Relaxed structures from a DFT study of these cases:
- P on Si's site with added H near the interface of HfO2/SiO2 on Si0.75Ge0.25(001) strained to Si
- P on Si's site near the interface of HfO2/SiO2 on Si0.75Ge0.25(001) strained to Si

They can include metastable forms and reference structures, such as a clean host or a free molecule. Learned potentials proposed many of the starting structures, and made any amorphous part.

A periodic cell (Ge22H5Hf33O130PSi99), relaxed in r2SCAN:
290
Lattice="10.8885 0 0 0 10.8885 0 1.0626 -0.3853 38.1647" pbc="T T T"
O 2.85 2.764 0.081
O 8.319 8.134 0.129
Si 4.055 3.863 0.225
Si 9.483 9.271 0.203
Si 1.6 1.749 0.33
Si 2.005 7.058 0.295
Si 4.077 9.389 0.28
Si 7.212 6.981 0.404
Si 7.509 1.802 0.489
Si 9.15 3.572 0.486
Ge 2.835 0.057 1.542
Si 0.252 8.139 1.501
Si 8.522 0.052 1.637
Si 5.685 2.775 1.61
Si 3.077 5.507 1.64
Ge 5.596 8.182 1.631
Ge 8.312 5.39 1.734
Ge 0.074 2.756 1.766
Si 4.303 1.375 2.939
Ge 1.566 4.211 2.998
Si 9.817 6.789 2.963
Si 1.529 9.522 2.971
Ge 7.028 9.614 2.971
Si 6.925 4.092 3.135
Si 4.344 6.807 3.11
Si 9.775 1.294 3.175
Ge 8.411 8.159 4.349
Si 5.622 0.042 4.375
Ge 2.941 2.736 4.358
Si 8.355 2.714 4.428
Si 0.211 5.508 4.436
Si 2.921 8.2 4.37
Si 0.268 -0.045 4.469
Si 5.661 5.474 4.513
Si 1.598 1.367 5.804
Si 6.986 1.368 5.755
Si 4.27 4.106 5.783
Si 9.744 4.095 5.781
Si 7.05 6.83 5.826
Si 1.577 6.854 5.756
Si 4.294 9.548 5.771
Si 9.751 9.519 5.772
Ge 8.368 0.004 7.135
Ge 5.622 2.718 7.145
Si 2.975 0.042 7.168
Si 0.22 2.731 7.161
Ge 2.92 5.482 7.16
Si 8.419 5.471 7.173
Ge 11.079 8.149 7.169
Si 5.667 8.195 7.169
Si 9.748 1.366 8.529
Si 1.56 4.102 8.546
Ge 7.009 4.117 8.544
Si 4.326 6.818 8.549
Ge 1.576 9.568 8.544
Si 4.303 1.371 8.587
Si 9.735 6.8 8.597
Si 7.021 9.54 8.562
Si 5.701 0.031 9.935
Si 11.047 0.001 9.92
Si 2.96 2.79 9.905
Si 11.112 5.448 9.941
Si 5.643 5.467 9.949
Si 8.374 8.188 9.941
Ge 8.367 2.691 9.951
Ge 2.967 8.174 9.957
Si 1.567 1.393 11.142
Si 9.724 4.106 11.268
Si 1.566 6.805 11.332
Si 7 6.834 11.283
Si 4.378 9.563 11.283
Si 7.011 1.338 11.41
Si 4.322 4.108 11.364
Si 9.703 9.541 11.364
Ge 2.977 0.106 12.519
Ge 11.069 2.664 12.549
Si 2.981 5.527 12.706
Ge 8.381 5.489 12.666
Ge 5.696 8.204 12.74
Si 11.099 8.173 12.697
Si 8.334 -0.043 12.818
Si 5.678 2.734 12.781
Ge 1.575 4.069 13.901
Si 1.668 9.579 13.878
Si 4.303 1.327 14.096
Si 9.769 1.323 14.057
Si 7.04 4.141 14.124
Si 9.741 6.841 14.098
Si 4.264 6.916 14.159
Ge 7.029 9.488 14.375
Si 2.651 2.495 15.245
H 4.595 4.468 15.166
Si 10.931 5.21 15.248
Si 0.549 0.173 15.286
Si 8.726 2.975 15.335
P 5.606 5.504 15.355
Si 3.266 8.755 15.388
Si 5.06 10.407 15.423
Si 8.131 7.693 15.617
O 1.575 1.363 15.743
O 6.956 6.587 15.74
O 9.842 4.089 15.825
H 0.812 5.823 16.352
O 3.058 3.275 16.608
O 8.172 2.191 16.66
O 11.156 10.247 16.686
H 5.304 -0.049 16.829
O 2.438 8.642 16.836
O 5.18 5.595 16.93
O 8.771 7.956 17.122
Si 1.225 9.363 17.673
O 6.467 3.592 17.97
Si 2.598 3.378 18.149
Si 7.835 2.732 18.15
O 10.032 5.886 18.17
O 1.067 3.961 18.256
Si 5.326 4.7 18.268
Si 9.723 7.466 18.349
O 11.135 8.261 18.344
O 9.21 3.457 18.663
O 2.699 1.912 18.8
O 3.837 4.253 18.772
Si 10.496 4.47 18.821
O 1.908 10.272 18.829
O 7.384 1.544 19.129
O 5.965 5.569 19.471
Si 2.043 0.751 19.698
O 8.963 7.712 19.793
O 11.437 1.288 20.062
O 6.641 10.087 20.14
Si 7.498 0.57 20.406
O 10.716 4.717 20.393
O 9.097 0.286 20.571
O 2.896 0.535 21.049
Si 6.378 5.181 20.988
Si 10.361 1.038 21.216
O 7.819 4.522 21.262
Si 9.178 7.982 21.381
Hf 5.987 8.803 21.467
O 5.27 4.147 21.603
O 6.368 6.656 21.686
O 10.357 8.943 21.72
O 7.052 1.22 21.809
O 3.239 5.747 21.825
Hf 9.706 4.461 22.002
O 4.139 8.223 22.048
O 10.011 2.416 22.072
O 9.308 6.579 22.248
O 7.843 8.573 22.212
O 2.839 3.128 22.327
O 1.538 7.689 22.304
Si 3.873 4.354 22.356
O 10.996 0.267 22.497
Si 3.001 7.176 22.53
O 5.378 10.271 22.736
Hf 3.131 1.02 22.954
O 11.281 4.812 23.312
Hf 0.672 9.222 23.275
Hf 7.567 6.633 23.501
O 2.561 9.942 23.454
Hf 6.563 0.844 23.697
O 4.887 1.95 23.747
O 1.568 1.8 23.888
O 3.823 4.59 24.013
O 6.456 5.002 23.98
Hf 10.414 1.526 24.123
O 8.846 4.858 24.12
O 8.39 1.973 24.17
O 3.331 7.196 24.206
O 5.865 7.608 24.213
Hf 1.829 3.815 24.336
Hf 4.424 9.182 24.285
O 11.449 7.818 24.814
Hf 10.416 6.025 24.899
O 10.619 10.587 24.895
O 8.717 7.448 24.954
Hf 5.024 5.913 25.146
O 6.204 10.139 25.051
O 3.699 0.327 25.213
Hf 7.487 3.599 25.174
O 10.985 3.062 25.419
O 1.365 5.469 25.632
O 6.565 1.661 25.709
Hf 4.527 2.187 25.882
O 2.701 2.997 26.058
O 5.572 4.001 26.09
Hf 2.141 7.307 26.168
O 3.701 8.762 26.188
O 6.688 6.257 26.485
O 3.745 6.014 26.669
O 8.586 9.759 26.686
O 9.776 5.984 26.773
Hf 6.8 -0.258 26.917
Hf 8.282 7.575 26.948
Hf 10.506 10.407 26.949
O 1.44 0.763 27.008
O 1.264 9.106 27.027
O 7.981 3.744 27.067
Hf 3.004 10.461 27.062
O 9.909 1.44 27.191
Hf 0.924 2.702 27.317
O 4.676 0.873 27.51
O 6.478 8.801 27.716
Hf 6.495 4.902 28.054
O 1.93 6.892 28.23
O 9.957 7.934 28.184
O 7.252 1.119 28.351
O 10.375 3.9 28.361
Hf 8.862 2.481 28.536
O 2.228 3.778 28.477
O 4.891 3.651 28.612
Hf 3.362 5.46 28.652
O 8.008 6.159 28.712
Hf 9.94 5.841 28.913
O 5.209 6.373 29.008
O 2.756 9.707 29.023
O 10.607 10.322 29.033
Hf 0.819 8.499 29.137
Hf 5.585 1.865 29.364
O 0.912 1.854 29.506
Hf 5.752 8.313 29.549
O 7.286 3.456 29.563
O 5.396 10.468 29.818
O 3.716 1.492 30.054
O 11.056 6.923 30.274
O 9.265 1.866 30.431
Hf 2.345 2.956 30.358
O 2.892 5.099 30.539
O 7.369 8.191 30.526
Hf 10.887 0.477 30.743
Hf 3.591 10.347 30.677
O 9.525 4.652 30.895
O 4.387 8.454 31.045
O 0.908 9.347 31.045
O 5.839 2.489 31.396
Hf 7.917 3.229 31.553
O 1.935 0.842 31.76
O 1.043 3.673 31.81
Si 10.564 4.489 32.113
Si 7.698 8.391 32.095
O 3.49 3.366 32.228
O 7.061 4.915 32.227
Hf 11.152 7.854 32.299
O 9.869 0.079 32.434
O 2.38 7.197 32.418
O 9.159 7.83 32.361
O 7.449 9.938 32.468
Hf 2.5 5.169 32.617
Si 4.821 2.586 32.671
O 7.793 1.691 32.787
O 11.221 5.798 32.78
O 6.486 7.577 32.91
O 3.2 9.823 32.857
O 4.25 1.102 33.042
Si 8.395 0.231 33.078
Si 2.737 0.461 33.147
O 4.711 5.928 33.096
Hf 4.041 7.936 33.117
O 9.742 3.57 33.211
Si 6.361 5.923 33.243
O 5.431 3.306 34.003
O 11.188 8.707 34.09
O 1.914 0.767 34.466
O 2.426 5.173 34.579
O 8.251 0.047 34.702
O 7.174 5.825 34.656
Si 9.966 3.419 34.873
O 3.403 7.588 34.974
O 11.495 2.871 35.209
O 8.775 2.49 35.414
O 9.627 4.899 35.413
O 9.249 7.455 35.395
O 3.477 2.531 35.48
Si 5.104 2.784 35.53
Si 10.748 8.123 35.521
Si 1.945 1.95 35.585
Si 8.478 6.046 35.612
Si 2.427 6.426 35.6
Si 7.794 1.222 35.712
O 6.181 1.549 35.665
O 11.808 6.956 35.881
O 5.442 3.78 36.781
O 10.812 9.198 36.769
O 1.853 1.262 37.048
O 2.84 5.853 37.069
O 7.868 5.971 37.115
O 8.118 0.758 37.216
H 5.793 9.575 37.237
H 10.712 3.624 37.334
O 4.026 7.905 37.969

A periodic cell (Ge22H5Hf33O130PSi99), relaxed in r2SCAN:
290
Lattice="10.8885 0 0 0 10.8885 0 1.0626 -0.3853 38.1647" pbc="T T T"
O 2.87 2.729 0.076
O 8.34 8.098 0.13
Si 4.07 3.833 0.227
Si 9.498 9.241 0.209
Si 1.617 1.718 0.325
Si 2.021 7.025 0.294
Si 4.101 9.35 0.276
Si 7.228 6.95 0.406
Si 7.525 1.767 0.484
Si 9.171 3.531 0.482
Ge 2.854 0.019 1.53
Si 0.27 8.104 1.498
Si 8.535 0.016 1.638
Si 5.702 2.737 1.604
Si 3.09 5.471 1.64
Ge 5.614 8.146 1.636
Ge 8.332 5.351 1.722
Ge 0.092 2.716 1.767
Si 4.324 1.332 2.93
Ge 1.586 4.168 2.999
Si 9.838 6.746 2.955
Si 1.554 9.481 2.962
Ge 7.049 9.572 2.974
Si 6.953 4.045 3.122
Si 4.364 6.764 3.109
Si 9.796 1.25 3.173
Ge 8.433 8.111 4.343
Si 5.64 -0.001 4.371
Ge 2.964 2.689 4.351
Si 8.376 2.67 4.424
Si 0.229 5.464 4.433
Si 2.94 8.157 4.366
Si 5.689 5.42 4.497
Si 0.292 10.797 4.46
Si 7.008 1.321 5.749
Si 1.624 1.315 5.796
Si 9.768 4.045 5.778
Si 4.303 4.055 5.769
Si 1.596 6.808 5.751
Si 7.077 6.768 5.812
Si 4.316 9.5 5.766
Si 9.778 9.468 5.762
Ge 8.394 -0.05 7.119
Ge 5.642 2.665 7.142
Ge 2.954 5.433 7.136
Si 5.687 8.126 7.144
Si 2.996 -0.009 7.167
Si 0.249 2.678 7.15
Si 8.445 5.418 7.172
Ge 0.21 8.1 7.169
Si 9.778 1.308 8.513
Si 1.61 4.047 8.516
Ge 7.031 4.062 8.538
Si 4.341 6.769 8.543
Ge 1.598 9.514 8.546
Si 7.052 9.455 8.519
Si 4.329 1.314 8.588
Si 9.765 6.742 8.602
Si 5.727 -0.081 9.883
Si 11.069 -0.054 9.92
Ge 8.396 2.628 9.93
Si 2.985 2.743 9.905
Si 0.296 5.392 9.913
Si 5.657 5.413 9.936
Si 8.39 8.131 9.936
Ge 2.982 8.118 9.966
Si 1.59 1.343 11.141
Si 9.793 4.05 11.204
Si 7.046 1.204 11.327
Si 7.001 6.783 11.275
Si 4.404 9.499 11.287
Si 4.35 4.063 11.367
Si 1.603 6.741 11.361
Si 9.73 9.472 11.363
Ge 3.01 0.066 12.519
Ge 11.079 2.604 12.548
Si 5.719 2.585 12.648
Ge 8.449 5.434 12.56
Si 11.108 8.107 12.72
Si 8.368 -0.107 12.814
Si 3.03 5.487 12.76
Ge 5.685 8.12 12.768
Si 7.291 3.824 13.816
Ge 1.572 4.029 13.89
Si 1.672 9.555 13.87
Si 9.825 1.225 14.083
Si 4.336 1.319 14.087
Si 9.706 6.766 14.1
Si 4.19 6.971 14.265
Ge 7.011 9.455 14.358
H 6.363 4.496 14.819
Si 2.678 2.494 15.248
Si 10.918 5.149 15.245
Si 0.606 0.143 15.285
Si 8.777 2.866 15.304
Si 3.232 8.802 15.405
Si 5.061 10.402 15.424
Si 8.112 7.692 15.616
O 1.644 1.327 15.75
O 9.851 4.014 15.827
P 5.489 5.781 15.775
O 6.899 6.591 15.851
H 0.801 5.778 16.339
O 8.019 2.274 16.635
O 3.06 3.324 16.602
O 11.166 10.255 16.696
H 5.343 -0.058 16.825
O 2.438 8.663 16.871
O 8.75 7.973 17.112
O 4.922 6.037 17.282
Si 1.218 9.375 17.699
O 6.371 3.817 17.92
Si 7.699 2.866 18.11
Si 2.544 3.387 18.137
O 10.009 5.911 18.139
O 1.001 3.943 18.229
Si 9.702 7.485 18.346
Si 5.199 4.849 18.391
O 11.112 8.277 18.353
O 9.11 3.525 18.626
O 2.653 1.91 18.762
O 3.742 4.27 18.829
Si 10.435 4.484 18.791
O 1.875 10.278 18.875
O 7.22 1.71 19.133
O 5.88 5.618 19.62
Si 2.014 0.777 19.708
O 8.93 7.724 19.784
O 11.416 1.328 20.081
O 6.598 10.188 20.135
Si 7.42 0.7 20.382
O 10.663 4.732 20.363
O 9.029 0.433 20.505
O 2.878 0.594 21.058
Si 6.36 5.212 21.101
Si 10.309 1.103 21.211
O 7.808 4.559 21.32
Si 9.168 8.022 21.369
Hf 5.986 8.87 21.458
O 5.269 4.153 21.696
O 10.368 8.973 21.662
O 7.003 1.309 21.812
O 3.256 5.787 21.84
O 6.366 6.704 21.765
Hf 9.707 4.518 22.012
O 9.999 2.477 22.087
O 4.148 8.268 22.065
O 7.842 8.64 22.194
O 9.298 6.635 22.261
O 1.543 7.728 22.296
O 2.81 3.177 22.362
Si 3.856 4.392 22.402
O 10.894 0.293 22.495
Si 3.005 7.219 22.537
O 5.378 10.315 22.738
Hf 3.114 1.059 22.968
O 11.278 4.867 23.32
Hf 0.654 9.256 23.255
O 2.536 9.985 23.446
Hf 7.567 6.69 23.538
Hf 6.548 0.899 23.701
O 4.865 1.994 23.765
O 1.533 1.821 23.88
O 6.453 5.052 24
Hf 10.388 1.553 24.131
O 3.798 4.635 24.051
O 8.841 4.911 24.14
O 8.371 2.017 24.173
O 3.328 7.239 24.212
Hf 1.805 3.843 24.349
O 5.865 7.658 24.263
Hf 4.419 9.222 24.289
O 11.451 7.854 24.801
Hf 10.411 6.067 24.916
O 10.61 10.612 24.898
O 8.728 7.505 24.98
O 6.194 10.187 25.052
O 3.684 0.358 25.213
Hf 7.479 3.643 25.188
Hf 5.02 5.956 25.166
O 10.97 3.097 25.425
O 1.358 5.504 25.646
O 6.554 1.703 25.718
Hf 4.519 2.224 25.895
O 2.684 3.018 26.062
O 5.562 4.038 26.103
Hf 2.135 7.343 26.169
O 3.694 8.798 26.191
O 6.693 6.28 26.5
O 3.737 6.055 26.68
O 8.575 9.792 26.701
O 9.772 6.016 26.79
Hf 6.786 -0.23 26.922
O 1.428 0.788 27.01
Hf 8.276 7.61 26.971
O 1.254 9.13 27.031
Hf 10.498 10.433 26.95
O 7.976 3.772 27.079
Hf 2.995 10.491 27.067
O 9.9 1.467 27.189
Hf 0.913 2.728 27.323
O 4.671 0.893 27.512
O 6.469 8.824 27.718
Hf 6.491 4.925 28.07
O 1.922 6.921 28.235
O 9.944 7.962 28.203
O 7.246 1.142 28.355
O 10.368 3.922 28.369
Hf 8.856 2.502 28.542
O 2.221 3.804 28.478
O 4.885 3.667 28.618
Hf 3.35 5.489 28.655
O 8.001 6.18 28.73
Hf 9.933 5.861 28.924
O 5.201 6.393 29.014
O 2.749 9.731 29.026
O 10.605 10.348 29.036
Hf 0.812 8.521 29.142
Hf 5.581 1.886 29.37
O 0.909 1.878 29.507
O 7.281 3.475 29.571
Hf 5.746 8.333 29.553
O 5.392 10.485 29.82
O 3.711 1.508 30.055
O 11.055 6.94 30.28
O 9.262 1.884 30.435
Hf 2.346 2.975 30.356
O 2.889 5.116 30.542
O 7.364 8.203 30.527
Hf 10.887 0.496 30.745
Hf 3.588 10.362 30.68
O 9.523 4.666 30.904
O 4.382 8.469 31.048
O 0.904 9.363 31.05
O 5.84 2.498 31.4
Hf 7.917 3.241 31.56
O 1.934 0.853 31.76
O 1.043 3.686 31.812
Si 10.564 4.499 32.119
Si 7.695 8.403 32.095
O 3.493 3.379 32.227
O 7.058 4.927 32.228
Hf 11.15 7.866 32.303
O 9.867 0.089 32.431
O 2.378 7.209 32.422
O 9.156 7.845 32.363
O 7.443 9.952 32.459
Hf 2.5 5.18 32.618
Si 4.819 2.595 32.674
O 7.793 1.702 32.792
O 11.219 5.809 32.786
O 6.485 7.589 32.914
O 3.196 9.831 32.859
O 4.247 1.111 33.039
Si 8.393 0.239 33.075
Si 2.734 0.469 33.148
O 4.711 5.939 33.096
Hf 4.038 7.946 33.123
O 9.746 3.574 33.215
Si 6.36 5.935 33.245
O 5.433 3.308 34.006
O 11.189 8.709 34.097
O 1.911 0.769 34.466
O 2.43 5.17 34.577
O 8.254 0.043 34.696
O 7.175 5.83 34.656
Si 9.97 3.415 34.877
O 3.404 7.586 34.978
O 11.501 2.871 35.211
O 8.783 2.482 35.417
O 9.628 4.894 35.418
O 9.252 7.45 35.399
O 3.482 2.527 35.482
Si 5.11 2.778 35.532
Si 10.752 8.116 35.525
Si 1.949 1.949 35.588
Si 8.48 6.042 35.614
Si 2.431 6.418 35.602
Si 7.8 1.214 35.711
O 6.188 1.543 35.663
O 11.812 6.947 35.882
O 5.452 3.768 36.785
O 10.82 9.185 36.777
O 1.862 1.25 37.046
O 2.844 5.831 37.064
O 7.868 5.957 37.115
O 8.128 0.734 37.208
H 5.822 9.531 37.234
H 10.736 3.58 37.33
O 4.052 7.863 37.968

A periodic cell (Ge22H5Hf33O130PSi99, charge +1, net moment 1 μB), relaxed in r2SCAN:
290
Lattice="10.8885 0 0 0 10.8885 0 1.0626 -0.3853 38.1647" pbc="T T T"
O 2.821 2.772 0.095
O 8.287 8.143 0.143
Si 4.029 3.865 0.223
Si 9.457 9.273 0.202
Si 1.572 1.753 0.325
Si 1.975 7.058 0.29
Si 4.043 9.396 0.274
Si 7.184 6.982 0.399
Si 7.483 1.805 0.483
Si 9.12 3.577 0.483
Ge 2.802 0.06 1.54
Si 0.221 8.137 1.499
Si 8.493 0.055 1.634
Si 5.655 2.775 1.608
Si 3.047 5.509 1.637
Ge 5.562 8.184 1.621
Ge 8.278 5.391 1.735
Ge 10.929 2.756 1.761
Si 4.269 1.378 2.936
Ge 1.53 4.215 2.99
Si 9.783 6.792 2.961
Si 1.493 9.525 2.966
Ge 6.992 9.617 2.961
Si 6.889 4.094 3.134
Si 4.306 6.816 3.103
Si 9.74 1.298 3.172
Ge 8.372 8.162 4.341
Si 5.586 0.042 4.37
Ge 2.902 2.739 4.35
Si 8.318 2.715 4.426
Si 0.174 5.507 4.432
Si 2.882 8.204 4.368
Si 0.23 -0.043 4.464
Si 5.617 5.48 4.503
Si 1.557 1.37 5.797
Si 6.947 1.367 5.751
Si 4.225 4.114 5.772
Si 9.705 4.096 5.777
Si 7.005 6.834 5.813
Si 1.535 6.856 5.752
Si 9.709 9.524 5.767
Si 4.255 9.552 5.766
Ge 8.328 0.003 7.137
Ge 5.578 2.726 7.127
Si 2.933 0.047 7.161
Si 11.066 2.73 7.158
Ge 2.873 5.484 7.157
Si 8.365 5.469 7.157
Ge 11.029 8.147 7.163
Si 5.628 8.199 7.163
Si 9.707 1.368 8.531
Si 1.507 4.107 8.544
Ge 6.968 4.108 8.536
Si 4.289 6.818 8.537
Ge 1.532 9.567 8.53
Si 4.259 1.39 8.57
Si 9.664 6.803 8.579
Si 6.977 9.541 8.565
Si 11.004 -0.006 9.914
Si 5.66 0.06 9.914
Si 2.916 2.797 9.9
Si 11.025 5.446 9.916
Si 5.604 5.46 9.937
Ge 2.93 8.176 9.937
Ge 8.32 2.689 9.96
Si 8.318 8.177 9.952
Si 1.522 1.396 11.128
Si 4.334 9.595 11.243
Si 9.663 4.106 11.289
Si 1.49 6.806 11.266
Si 6.936 6.816 11.301
Si 6.972 1.332 11.428
Si 4.283 4.121 11.358
Si 9.655 9.536 11.36
Ge 2.934 0.113 12.504
Ge 11.018 2.643 12.54
Si 2.859 5.509 12.636
Ge 8.322 5.496 12.719
Ge 5.61 8.212 12.704
Si 11.081 8.181 12.67
Si 8.288 -0.073 12.837
Si 5.612 2.723 12.792
Ge 1.54 4.03 13.884
Si 3.864 7.169 13.939
Si 1.616 9.608 13.868
Si 4.268 1.298 14.098
Si 9.775 1.258 14.058
Si 9.784 6.828 14.094
Si 7.125 3.947 14.161
Ge 6.977 9.424 14.384
H 5.278 6.285 14.72
Si 2.626 2.474 15.241
Si 0.529 0.157 15.316
Si 10.944 5.18 15.26
Si 8.814 2.869 15.377
Si 3.185 8.842 15.402
Si 5.039 10.397 15.439
P 6.199 5.52 15.556
Si 8.327 7.794 15.663
O 1.546 1.361 15.765
O 9.853 4.062 15.838
O 7.303 6.5 16.053
H 0.828 5.806 16.352
O 3.062 3.298 16.567
O 8.256 2.11 16.705
O 11.157 10.228 16.717
H 5.276 -0.052 16.843
O 5.259 5.327 16.793
O 2.432 8.638 16.861
O 8.922 8.089 17.154
Si 1.247 9.38 17.723
O 6.53 3.5 17.992
Si 2.609 3.388 18.12
Si 7.919 2.669 18.192
O 1.097 3.998 18.243
O 10.049 5.912 18.174
Si 5.39 4.593 18.285
Si 9.793 7.496 18.414
O 11.212 8.269 18.442
O 9.263 3.459 18.663
O 3.873 4.249 18.722
O 2.719 1.931 18.775
Si 10.529 4.496 18.839
O 1.959 10.308 18.83
O 7.459 1.493 19.163
O 6.024 5.541 19.415
Si 2.083 0.782 19.711
O 8.988 7.727 19.818
O 0.584 1.307 20.064
O 6.685 10.053 20.159
Si 7.556 0.52 20.445
O 10.749 4.74 20.403
O 9.158 0.25 20.591
O 2.948 0.564 21.045
Si 6.417 5.183 20.967
Si 10.407 1.035 21.229
O 7.851 4.509 21.229
Si 9.197 7.989 21.415
Hf 6 8.8 21.508
O 5.285 4.164 21.561
O 6.407 6.66 21.646
O 10.374 8.95 21.749
O 7.107 1.182 21.834
O 3.251 5.747 21.817
Hf 9.73 4.458 22.018
O 4.145 8.216 22.002
O 10.036 2.414 22.07
O 9.325 6.572 22.249
O 7.865 8.571 22.247
O 2.874 3.125 22.319
Si 3.897 4.36 22.346
O 1.551 7.688 22.31
O 11.059 0.275 22.502
Si 3.017 7.179 22.523
O 5.375 10.284 22.753
Hf 3.169 1.024 22.967
O 11.306 4.808 23.312
Hf 0.701 9.224 23.294
Hf 7.591 6.64 23.51
O 2.592 9.942 23.454
Hf 6.588 0.836 23.725
O 4.919 1.957 23.759
O 1.604 1.807 23.896
O 3.849 4.598 24.001
O 6.478 5.007 23.965
Hf 10.445 1.529 24.135
O 8.87 4.854 24.111
O 8.418 1.973 24.178
O 3.356 7.208 24.198
O 5.881 7.619 24.178
Hf 1.86 3.82 24.342
Hf 4.434 9.195 24.309
O 11.47 7.815 24.824
Hf 10.438 6.021 24.908
O 10.643 10.588 24.897
O 8.741 7.444 24.957
Hf 5.044 5.918 25.138
O 6.226 10.133 25.065
O 3.724 0.327 25.219
Hf 7.507 3.599 25.173
O 11.009 3.067 25.42
O 1.39 5.469 25.634
O 6.59 1.659 25.722
Hf 4.551 2.191 25.901
O 2.726 3.002 26.062
O 5.593 4.005 26.074
Hf 2.162 7.306 26.177
O 3.721 8.762 26.202
O 6.706 6.261 26.47
O 3.768 6.014 26.663
O 8.605 9.758 26.689
O 9.797 5.981 26.777
Hf 6.82 -0.262 26.936
O 1.458 0.766 27.006
Hf 8.302 7.577 26.955
O 1.282 9.107 27.032
Hf 10.523 10.41 26.956
O 8 3.747 27.063
Hf 3.018 10.463 27.077
O 9.926 1.444 27.189
Hf 0.939 2.704 27.324
O 4.696 0.868 27.518
O 6.502 8.793 27.722
Hf 6.511 4.903 28.045
O 1.951 6.892 28.233
O 9.973 7.931 28.188
O 7.271 1.117 28.361
O 10.391 3.901 28.365
Hf 8.878 2.482 28.54
O 2.244 3.774 28.481
O 4.909 3.642 28.587
Hf 3.379 5.455 28.651
O 8.02 6.162 28.703
Hf 9.953 5.839 28.92
O 5.226 6.366 29.005
O 2.766 9.712 29.032
O 10.619 10.322 29.034
Hf 0.833 8.498 29.143
Hf 5.6 1.868 29.366
O 0.921 1.852 29.503
O 7.297 3.458 29.56
Hf 5.764 8.306 29.553
O 5.412 10.464 29.816
O 3.73 1.494 30.056
O 11.071 6.92 30.277
O 9.276 1.872 30.434
Hf 2.352 2.951 30.362
O 2.911 5.094 30.538
O 7.379 8.181 30.53
Hf 10.895 0.476 30.747
Hf 3.612 10.349 30.681
O 9.529 4.659 30.893
O 4.398 8.452 31.048
O 0.907 9.348 31.049
O 5.843 2.498 31.396
Hf 7.922 3.232 31.554
O 1.942 0.846 31.757
O 1.045 3.679 31.805
Si 10.567 4.493 32.111
Si 7.702 8.388 32.1
O 3.489 3.363 32.234
O 7.064 4.917 32.227
Hf 11.153 7.855 32.303
O 9.872 0.081 32.436
O 2.382 7.199 32.418
O 9.162 7.825 32.37
O 7.453 9.937 32.465
Hf 2.504 5.171 32.614
Si 4.823 2.588 32.671
O 7.794 1.692 32.785
O 11.223 5.8 32.784
O 6.487 7.577 32.915
O 3.205 9.824 32.856
O 4.257 1.102 33.042
Si 8.397 0.232 33.075
Si 2.742 0.463 33.146
O 4.71 5.928 33.094
Hf 4.043 7.937 33.119
O 9.741 3.573 33.207
Si 6.36 5.923 33.242
O 5.428 3.31 34.005
O 11.186 8.71 34.095
O 1.913 0.768 34.461
O 2.422 5.172 34.577
O 8.247 0.048 34.7
O 7.167 5.821 34.658
Si 9.96 3.42 34.868
O 3.401 7.586 34.977
O 11.487 2.872 35.209
O 8.77 2.492 35.413
O 9.622 4.899 35.414
O 9.242 7.455 35.402
O 3.47 2.53 35.486
Si 5.096 2.785 35.528
Si 10.742 8.122 35.52
Si 1.937 1.952 35.578
Si 8.472 6.044 35.609
Si 2.421 6.425 35.595
Si 7.786 1.224 35.705
O 6.174 1.552 35.666
O 11.804 6.959 35.887
O 5.427 3.778 36.786
O 10.796 9.197 36.774
O 1.835 1.263 37.045
O 2.827 5.848 37.068
O 7.857 5.966 37.114
O 8.103 0.759 37.213
H 5.757 9.586 37.234
H 10.687 3.636 37.336
O 3.987 7.914 37.975
